Computed values

With hybrid DFT (HSE06), we obtain for the (100) surface plane of Ca2Pd3 in P4/mbm (10.5 Å film) a WF of 3.0 eV.
Calculations on the (11-20) surface plane of Nb2Ru in P-3m1 (6.7 Å film) with MS-PBEl yield a WF of 4.4 eV.